Computed values

Task: estimate the LAK on r2SCAN geometries result for an O atom (bonded to 2 In and 2 Zn at 1.90 to 2.23 Å) in low-density non-crystalline InGaZnO4 (mass density 5.24 g/cm³) (quenched, defect-free, sample ID 5) (remark: such values missed their lab check; a learned potential made the glass).
Answer: C_Q(¹⁷O) 3.96 MHz

Q: What does r2SCAN meta-GGA give for an O atom (bonded to 3 In; 2.70 Å from the defect) at an O vacancy holding two H (charge 0; as two H on metals; the missing O was bonded to 2 In and 1 Ga; nearest metals In at 1.8 Å, Ga at 2.1 Å, In at 2.4 Å, Ga at 3.1 Å and Zn at 3.4 Å) in amorphous oxide with a metal composition of In:Ga:Zn = 3:1:2 (remark: such values missed their lab check; a learned potential made the glass; includes a lasting rearrangement of the glass)?
A: The C_Q(¹⁷O) is 5.19 MHz and the electric-field-gradient (EFG) asymmetry η is 0.50.

Task: estimate the HSE06 on r2SCAN geometries result for an O atom (bonded to 2 In, 1 Ga and 1 Zn; 2.93 Å from the defect) at an O vacancy holding two H (charge +2; as one H on metal and a hydroxyl; the missing O was bonded to 4 In; nearest metals In at 2.0 Å, In at 2.3 Å, In at 2.4 Å, In at 2.7 Å and In at 3.6 Å) in amorphous oxide with a metal composition of In:Ga:Zn = 2:1:1 (remark: such values missed their lab check; a learned potential made the glass).
Answer: C_Q(¹⁷O) -2.58 MHz